Computed values

According to r2SCAN meta-GGA, monoclinic Ag4In2Al [Cm, monoclinic] has a C_abs/V of a small sphere in water (400–700 nm) of 9.5 μm²/μm³ and a C_abs/V of a small sphere in water (700–1350 nm) of 2.4 μm²/μm³.
According to r2SCAN meta-GGA, orthorhombic Zr4Al11Si [Pmmm, orthorhombic] has a C_abs/V of a small sphere in water (400–700 nm) of 11 μm²/μm³ and a C_abs/V of a small sphere in water (700–1350 nm) of 4.3 μm²/μm³.
At the r2SCAN+rVV10 level, Sr2Pd3Bi4 [Fmmm] shows a C_abs/V of a small sphere in water (400–700 nm) of 17 μm²/μm³ and a C_abs/V of a small sphere in water (700–1350 nm) of 6.1 μm²/μm³.
According to r2SCAN meta-GGA, orthorhombic Pr3Ni4Ge4 [Immm, orthorhombic] has a C_abs/V of a small sphere in water (400–700 nm) of 22 μm²/μm³ and a C_abs/V of a small sphere in water (700–1350 nm) of 5.8 μm²/μm³.
At the r2SCAN meta-GGA level, TiPdZnAl [F-43m] shows a C_abs/V of a small sphere in water (400–700 nm) of 14 μm²/μm³ and a C_abs/V of a small sphere in water (700–1350 nm) of 5.5 μm²/μm³.
According to r2SCAN meta-GGA, monoclinic Ca2C2H [C2/c, monoclinic] has a C_abs/V of a small sphere in water (400–700 nm) of 15 μm²/μm³ and a C_abs/V of a small sphere in water (700–1350 nm) of 20 μm²/μm³.
According to r2SCAN meta-GGA, tetragonal Ti3Au4In [P4/mmm, tetragonal] has a C_abs/V of a small sphere in water (400–700 nm) of 18 μm²/μm³ and a C_abs/V of a small sphere in water (700–1350 nm) of 5.2 μm²/μm³.
According to r2SCAN meta-GGA, tetragonal VMnAl [I4mm, tetragonal] has a C_abs/V of a small sphere in water (400–700 nm) of 11 μm²/μm³ and a C_abs/V of a small sphere in water (700–1350 nm) of 4.6 μm²/μm³.
According to r2SCAN meta-GGA, orthorhombic Sc2Zr3Zn3 [Immm, orthorhombic] has a C_abs/V of a small sphere in water (400–700 nm) of 14 μm²/μm³ and a C_abs/V of a small sphere in water (700–1350 nm) of 4.7 μm²/μm³.
According to r2SCAN meta-GGA, monoclinic Zr2Pt2Ga [C2/c, monoclinic] has a C_abs/V of a small sphere in water (400–700 nm) of 15 μm²/μm³ and a C_abs/V of a small sphere in water (700–1350 nm) of 4.4 μm²/μm³.
According to r2SCAN meta-GGA, tetragonal CaMnCuAs2 [I-4m2, tetragonal] has a C_abs/V of a small sphere in water (400–700 nm) of 12 μm²/μm³ and a C_abs/V of a small sphere in water (700–1350 nm) of 10 μm²/μm³.
According to r2SCAN meta-GGA, rhombohedral TlAgO2 [R-3m, rhombohedral] has a C_abs/V of a small sphere in water (400–700 nm) of 4.1 μm²/μm³ and a C_abs/V of a small sphere in water (700–1350 nm) of 0.73 μm²/μm³.
At the r2SCAN meta-GGA level, tetragonal Y2Rh5InSi2 [P4/mbm, tetragonal] shows a C_abs/V of a small sphere in water (400–700 nm) of 19 μm²/μm³ and a C_abs/V of a small sphere in water (700–1350 nm) of 4.8 μm²/μm³.
According to r2SCAN meta-GGA, cubic ScRhIrGa [F-43m, cubic] has a C_abs/V of a small sphere in water (400–700 nm) of 15 μm²/μm³ and a C_abs/V of a small sphere in water (700–1350 nm) of 4.1 μm²/μm³.
At the r2SCAN meta-GGA level, orthorhombic CaYCuAu [Amm2, orthorhombic] shows a C_abs/V of a small sphere in water (400–700 nm) of 33 μm²/μm³ and a C_abs/V of a small sphere in water (700–1350 nm) of 4.7 μm²/μm³.
At the r2SCAN meta-GGA level, rhombohedral Sc4RhPd2Au [R-3m, rhombohedral] shows a C_abs/V of a small sphere in water (400–700 nm) of 29 μm²/μm³ and a C_abs/V of a small sphere in water (700–1350 nm) of 6.6 μm²/μm³.
At the r2SCAN+rVV10 level, orthorhombic Ba3Pt2Sb3 [Cmcm, orthorhombic] shows a C_abs/V of a small sphere in water (400–700 nm) of 18 μm²/μm³ and a C_abs/V of a small sphere in water (700–1350 nm) of 5.2 μm²/μm³.
At the r2SCAN meta-GGA level, tetragonal BaMgIn2Al [I-4m2, tetragonal] shows a C_abs/V of a small sphere in water (400–700 nm) of 13 μm²/μm³ and a C_abs/V of a small sphere in water (700–1350 nm) of 5.3 μm²/μm³.
According to r2SCAN meta-GGA, tetragonal Sr2Ag7In [P-4m2, tetragonal] has a C_abs/V of a small sphere in water (400–700 nm) of 36 μm²/μm³ and a C_abs/V of a small sphere in water (700–1350 nm) of 3.3 μm²/μm³.
At the r2SCAN meta-GGA level, hexagonal Mg2Ni12Si7 [P-6, hexagonal] shows a C_abs/V of a small sphere in water (400–700 nm) of 18 μm²/μm³ and a C_abs/V of a small sphere in water (700–1350 nm) of 5.1 μm²/μm³.
At the r2SCAN+rVV10 level, tetragonal SrYSb [I4/mmm, tetragonal] shows a C_abs/V of a small sphere in water (400–700 nm) of 11 μm²/μm³ and a C_abs/V of a small sphere in water (700–1350 nm) of 9.4 μm²/μm³.
According to r2SCAN meta-GGA, Hf4MnIr3 [I4/mmm] has a C_abs/V of a small sphere in water (400–700 nm) of 12 μm²/μm³ and a C_abs/V of a small sphere in water (700–1350 nm) of 6.2 μm²/μm³.
At the r2SCAN meta-GGA level, Ta5Nb2W [Pbam] shows a C_abs/V of a small sphere in water (400–700 nm) of 13 μm²/μm³ and a C_abs/V of a small sphere in water (700–1350 nm) of 3.6 μm²/μm³.
According to r2SCAN meta-GGA, tetragonal GdCu2Ge2 [I4/mmm, tetragonal] has a C_abs/V of a small sphere in water (400–700 nm) of 16 μm²/μm³ and a C_abs/V of a small sphere in water (700–1350 nm) of 6.1 μm²/μm³.